* TiO₂ glass, reaction Ti-O + H2 → Ti-H + H-O of one molecule with one Ti-O bond, in the pre-reaction complex at one representative 1.92 Å Ti–O bond, attacked Ti coordinated by 6 O, leaving O by 3 Ti at 102° and 160° to that bond: r2SCAN+rVV10 (remark: a learned potential made the glass) attacked-Ti Bader charge 2.32 e, Bader charge q(O) of the leaving atom -1.19 e, net Bader charge on the reacting molecule's attacking H 0.01 e, Bader charge of the transferred hydrogen 0.00 e